Simulation summary

Calculations on the Tl(In) defect (site 1 of 2) in Mg₁₂AuIn₃ in P4/mmm (sublattice concentration 1/6) with DFT (r2SCAN) yield a substitution energy E_sub of 0.25 eV.
With DFT (PBEsol), we obtain for the Cd(Cu) defect (site 2 of 2) in Zr₂PdNiCu₂In₂ in P4̄m2 (sublattice concentration 1/8) a substitution energy E_sub of 0.34 eV.
With DFT (r2SCAN), we obtain for Ga substituting for Ge (3-fold site) in ZrGe2N4 in R3m (1 in 8) a substitution energy E_sub of 0.46 eV.
With MS0, we obtain for the Ir(Ta) defect in cubic perovskite KTaO₃ (sublattice concentration 1/7) (remark: doubtful: it includes the strain energy of another functional's geometry) a substitution energy E_sub of 9.04 eV.
With DFT-LDA, we obtain for the In(Cd) defect in CdZn₂S₃ in Imm2 (sublattice concentration 1/5) (remark: doubtful: it includes the strain energy of another functional's geometry) a substitution energy E_sub of 1.20 eV.
Calculations on the Nb(V) defect in palmierite-type Sr₃V₂O₈ (sublattice concentration 1/4) with DFT (PBEsol) yield a substitution energy E_sub of 0.17 eV.
With hybrid DFT (HSE06), we obtain for the N(C) defect in Y₂CSe in P6₃/mmc (sublattice concentration 1/8) a substitution energy E_sub of -2.36 eV.
Calculations on Pd substituting for Ru (site 1 of 2) in Ru3Rh2CoAl6 in C2/m (1 in 6) with SOGGA (remark: doubtful: it includes the strain energy of another functional's geometry) yield a substitution energy E_sub of -0.83 eV.